Calculated properties

La2Mn2O3Te2 (I4/mmm), on the lattice of La2Mn2O3Se2; WC; near-Fermi-level density of states (DOS, window half-width ≈ 0.2 eV): 0.131 states/eV per atom; highest spin magnetic moment among all atomic sites: 3.787 μ_B